First-principles data

At the r²SCAN level, an Mo atom dissolved interstitially in amorphous Nb2O5 (+6 charge state, average over supercells) (remark: a learned potential made the glass; a saddle is unconfirmed) shows a Bader charge of molybdenum (Mo) at the saddle point of the diffusion hop of 2.80 e, a saddle-point net spin moment for migration of 0 Bohr magnetons, a d_NN(Mo) at the migration transition state of 1.79 Å and a strain energy of the glass at the transition state of migration of 15.60 eV.
According to r2SCAN+rVV10, the etch step *Pt + *Br → PtBr(g) (the Pt is an adatom, and takes Br from the terrace) on Pt(111) bearing 0.9 terrace Br per nm² (surface area of 1.07 nm² per cell) (remark: not checked against measurements; another form of the site takes a further ligand with no barrier; its electronic state is in doubt) has a reaction energy with the products still adsorbed of -0.32 eV.
At the GGA-PBEsol level, wurtzite AlN with Zn on 8.33% of the cation sites and Zr on 8.33% of the cation sites ((0001) film at +1% biaxial strain, one quasi-random Al40Zn4Zr4N48 cell) (remark: the same calculation in r2SCAN+rVV10 missed its lab check) shows a kt² of 12.5 %.
At the HSE06 level, Sb_Si in beta-silicon nitride (lowest-energy configuration for each charge state) (remark: not checked against measurements) shows a thermodynamic transition level ε(+1/-1) relative to the valence band maximum at a hydrostatic volumetric strain of -1.5% of 2.882 eV, a thermodynamic transition level ε(+1/-1) relative to the valence band maximum at a hydrostatic volumetric strain of +1.5% of 2.901 eV, a (+1/-1) charge transition level above the VBM at -2% biaxial strain in the (001) plane of 2.963 eV, a (+1/-1) charge transition level above the VBM at +2% biaxial strain in the (001) plane of 2.776 eV, a defect level E(+1/-1) − E_v in the most stable orientation, uniaxially stressed along [100] to -1% strain of 2.851 eV and a defect level E(+1/-1) − E_v in the most stable orientation, uniaxially stressed along [100] to +1% strain of 2.821 eV.
According to ωB97M-V//ωB97X-D3(BJ), dissociative electron attachment to gas-phase Ga(OAc)2 forming OAc⁻ and Ga(OAc) (remark: not checked against measurements) has a thermochemical reaction threshold ΔE(0 K) of -0.93 eV.
According to transition-state theory on optB88-vdW//r2SCAN+rVV10, SiH3(NSi2H6) adsorbed on clean Cu(111) (lateral cell area 0.88 nm², under 10 Pa of gas) (remark: not checked against measurements) has a common logarithm of the fraction of sites occupied by the intact molecule at equilibrium at 250 °C, disregarding reactions of -11.4.
At the LAK on r2SCAN geometries level, an O atom (bonded to 2 In and 2 Zn; 2.68 Å from the defect) at an O vacancy (charge 0; the missing O was bonded to 3 In and 1 Ga; nearest metals In at 2.0 Å, Ga at 2.0 Å, In at 2.2 Å, In at 2.5 Å and Zn at 3.5 Å) in InGaZnO4 (amorphous, low density, 4.75 g/cm³) (remark: such values missed their lab check; a learned potential made the glass) shows a ¹⁷O quadrupole coupling C_Q (eQV_zz/h) of -2.96 MHz.
According to r2SCAN-D4/SMD//B3LYP-D4, the aqueous oxidation of the Si-H bond of Si(SiH3)3-H (a cluster model of silicon) by peracetic acid with HF (3 further explicit waters, etchant at 1 mol/L, its parts already together, one-step oxidation) (remark: this method missed its lab check; B3LYP-D4 and ωB97M-V disagree, so the saddle may be misplaced) has a Gibbs free energy barrier at 25 °C (largest rise from the reactants or any preceding minimum) of 74.8 kJ mol⁻¹ and a log10 of the per-bond transition state theory rate in s⁻¹ at 25 °C with 1 M preformed etchant complex of -0.3.
At the transition-state theory on rev-vdW-DF2//r2SCAN+rVV10 level, the reaction Ta(NMe2)5 → Ta(NMe2)4* + NMe2* (with further changes of bonds; Ta(NMe2)5 = pentakis(dimethylamido)tantalum) on Cu native-oxide surrogate, Cu2O(100) with 5.6 bridging OH per square nanometer (lateral cell area 1.43 nm², under 10 Pa of gas) (remark: this method missed its lab check on sticking probabilities; other bonds change too; the product can fall back, so it assumes a further step that takes 1 s; the saddle may be that of another motion; with estimated vibrations) shows a log10 of the net rate per site in s⁻¹ at 150 °C, ignoring competing reactions of -1.5, a log10 of the net rate per site in s⁻¹ at 250 °C, ignoring competing reactions of -2.1, a log10 of the net rate per site in s⁻¹ at 350 °C, ignoring competing reactions of -3.8 and a log10 of the net rate per site in s⁻¹ at 450 °C, ignoring competing reactions of -5.6.
According to ωB97M-V//ωB97X-D3(BJ), the gas-phase reaction Si(CH3)3(NHSi(CH3)3) + SiH3OH → Si(CH3)3(OSiH3) + Si(CH3)3(NH2) (second reactant: a molecular model of a lone silanol, in its smallest model; surface modeled: silica) (remark: not checked against measurements) has a Δ_rH(298 K) of -52.7 kJ mol⁻¹, a reaction free energy ΔG at 100 °C and 1 bar of -63.6 kJ mol⁻¹, a reaction free energy ΔG at 200 °C and 1 bar of -66.3 kJ mol⁻¹, a reaction free energy ΔG at 300 °C and 1 bar of -68.9 kJ mol⁻¹ and a reaction free energy ΔG at 400 °C and 1 bar of -71.4 kJ mol⁻¹.
According to RPBE//rev-vdW-DF2, the reaction cyclo[CH2CH2CH2CH2CH2CH2]* → cyclo[CH2CH2CH2CH2CH2CH]* + H* on Mo(110) has a TS energy vs. gas-phase reactant of 1.32 eV.
According to ωB97M-V without VV10//ωB97X-D3(BJ), gaseous n-Si4H10 (name: tetrasilane) has a dipole moment μ of 0.18 D and a mean electronic polarisability at zero frequency of 18.3 Å3.
At the optB86b-vdW level, a parallel bilayer of WS2 sliding from AbA BcB to AbA CaC stacking (at -2% biaxial strain, sites lettered from the bottom, anions in capitals) (remark: not checked against measurements) shows an in-plane lattice constant held at that of the equally strained single layer of 3.105 Å, a change in the vacuum-to-vacuum electric potential difference, top minus bottom of 100.2 mV, a switchable 2D polarisation (half the magnitude of the change in vertical dipole per unit area) of 0.443 pC/m, a 2D elastic stiffness constant C11 of the monolayer of 175.7 N/m and a 2D elastic stiffness constant C12 of the monolayer of 35.7 N/m.
According to PBEsol on r2SCAN geometries, an N vacancy (in the electrode's outer plane; nearest its centre are Ti at 2.1 Å, Ti at 2.2 Å and Ti at 2.3 Å) in a stack of monoclinic HfO2(010) slab contacted on both sides by TiN(001), with a surplus of 3.7 O atoms nm⁻² (remark: atoms' shifts narrowly missed their lab check; one small model of the interface) has a defect-induced O 1s BE shift without final-state effects (one atom 3.1 Å from the defect center, higher signed value of the 2 site types there) of 0.14 eV and a change in initial-state N 1s binding energy caused by the defect at one atom 3.1 Å from its centre of -0.05 eV.
According to transition-state theory on ωB97M-V//PBE0-D3(BJ), the gas-phase reaction AlH3 + HF → AlH2F + H2 (remark: not checked against measurements; the reactants first form a complex; the barrier from the reactants' complex may be much higher; at the collision or kT/h limit) has a log10 of the effective first-order rate constant in s⁻¹ for 100 Pa of coreactant at 200 °C of 7.0.
At the transition-state theory on optB88-vdW//r2SCAN+rVV10 level, the reaction O-H* + MoO2Cl2 → O-MoO2Cl* + HCl at a full inhibitor layer of phenol (bound by phenol + OH* → C6H5O* + H2O; 3.6 per nm²), less one molecule per cell, on a-Al2O3 slab with 7.2 surface OH per nm² (lateral cell area 1.11 nm², under 10 Pa of gas) (remark: not checked against measurements; one patch of a glass that a learned potential made; the slab has a lower form; with estimated vibrations) shows a log10 of the net rate per site in s⁻¹ at 250 °C, ignoring competing reactions of 1.3, a log10 of the net rate per site in s⁻¹ at 400 °C, ignoring competing reactions of 0.8 and a log10 of the net rate per site in s⁻¹ at 550 °C, ignoring competing reactions of 0.5.
At the RPBE ΔSCF on r2SCAN+rVV10 geometries level, a C atom (bonded to 3 F, and to Al of the surface) of intact adsorbed CF3 on bare NiAl(110) surface (adsorbate coverage of 1.08 per nm²) (remark: not checked against measurements; at best metastable, as a reacted form is lower) shows a shift in C 1s core ionisation energy (binding energy plus adsorbate-free surface work function) relative to carbon attached to 4 H in CH4 gas of 2.66 eV.
According to PBEsol (partly with r2SCAN force constants) + T-matrix and Boltzmann transport, P_O in alpha-beryllium oxide (charge 0, 1 unpaired e⁻, defect conc. 1E20/cm³) (remark: the same calculation in r2SCAN missed its lab check; leaves out scattering by the defect's spin or reorientation; the change in the bonds probably reaches beyond the atoms calculated; from a small supercell, whose images affect the defect strongly; rough, as an atom is too loosely held to be harmonic) has a mean phonon-defect scattering rate at 3 THz (force-constant perturbation only) of 40 ns⁻¹, a mean phonon-defect scattering rate at 4 THz (force-constant perturbation only) of 37 ns⁻¹, a mean phonon-defect scattering rate at 6 THz (force-constant perturbation only) of 57 ns⁻¹, a mean phonon-defect scattering rate at 8 THz (force-constant perturbation only) of 170 ns⁻¹, a mean phonon-defect scattering rate at 12 THz (force-constant perturbation only) of 140 ns⁻¹ and a mean phonon-defect scattering rate at 16 THz (force-constant perturbation only) of 130 ns⁻¹.
At the ωB97M-V//PBE0-D3(BJ) level, the gas-phase reaction V(OMe)4 + H2O → V(OH)(OMe)3 + MeOH (remark: not checked against measurements; the barrier from the reactants' complex may be much higher) shows an apparent enthalpy barrier of the single step at 298 K, relative to infinitely separated reactants of 17.6 kJ mol⁻¹, a Δ‡G (one step, 298 K, 1 bar, from separated reactants) of 67 kJ mol⁻¹, a Δ‡G (one step, 500 K, 1 bar, from separated reactants) of 98 kJ mol⁻¹ and a Δ‡G (one step, 700 K, 1 bar, from separated reactants) of 128 kJ mol⁻¹.
At the scalar-relativistic r2SCAN level, an isolated Li⁰–Ba⁰ atom pair (putative electronic ground state) shows an energy of the second-lowest electron configuration found relative to the lowest at r = 1.3 Å of 0.90 eV, an energy of the second-lowest electron configuration found relative to the lowest at r = 1.4 Å of 0.84 eV, an energy of the second-lowest electron configuration found relative to the lowest at r = 1.5 Å of 0.79 eV, an energy of the second-lowest electron configuration found relative to the lowest at r = 1.6 Å of 0.75 eV, an energy of the second-lowest electron configuration found relative to the lowest at r = 1.8 Å of 0.66 eV and an energy of the second-lowest electron configuration found relative to the lowest at r = 2 Å of 0.53 eV.
At the LAK on r2SCAN geometries level, SnO2 (P42/mnm) with Hf on 4.17% of the Sn sites (1.1×10²¹ cm⁻³) (periodic array of neutral dopants, at the undoped r2SCAN lattice, no spin-orbit coupling) (remark: not checked against measurements) shows a host-band free-carrier density normalised to the dopant density of 0.00.
At the rev-vdW-DF2//r2SCAN+rVV10 level, the reaction Ru(dmpd)2 → C14H21Ru* + H* (by C-H scission; Ru(dmpd)2 = bis(2,4-dimethylpentadienyl)ruthenium) at a full inhibitor layer of (dimethylamino)trimethylsilane (bound by SiMe3(NMe2) → SiC5H14N* + ½ H2; 1.9 per nm²) on clean Ru(0001) (A = 1.57 nm² per cell) (remark: not checked against measurements; the inhibitors move aside, over an unknown barrier) shows an energy change of reaction from isolated reactants to adsorbed products of 0.31 eV.
According to HSE06 on r2SCAN geometries, an O atom (bonded to 2 In and 2 Zn at 1.96 to 2.23 Å) in amorphous InZnO_x (In/Zn = 1/1) (defect-free, melt-quenched sample 3) (remark: such values missed their lab check; a learned potential made the glass) has a ¹⁷O quadrupole coupling C_Q (eQV_zz/h) of 1.93 MHz.
At the scalar-relativistic PBE0 level, an isolated H⁰–Re⁰ atom pair (lowest electronic state obtained, classical binary collision, repulsive part of the potential only, energy in the centre-of-mass frame) (remark: not checked against measurements) shows a transport cross-section σ_tr at E = 100 eV of 1.19 Å², a transport cross-section σ_tr at E = 300 eV of 0.587 Å², a transport cross-section σ_tr at E = 1000 eV of 0.227 Å² and a transport cross-section σ_tr at E = 3000 eV of 0.0841 Å².